Calculated properties

crystal  symmetry  functional  magnetic moment [μB/atom]
lutetium oxyiodide  P4/nmm  rev-vdW-DF2  0.00
Cs$_6$LaSc(AsO$_4$)$_4$  P-3m1  r2SCAN meta-GGA  0.00
Tl$_2$ZnSe$_2$  P-4m2  HSE06+D3  0.00
Ca$_2$Ag$_3$TaO$_6$  C2/m  r2SCAN meta-GGA  0.00
Hf$_2$V$_3$Os  R-3m  r2SCAN meta-GGA  0.00
Sr4P6ON12  I-43m  r2SCAN meta-GGA  0.00
α-As2Te3  C2/m  r²SCAN+rVV10  0.00
Au$_2$ScGaO$_4$  P2/m  r²SCAN+rVV10  0.00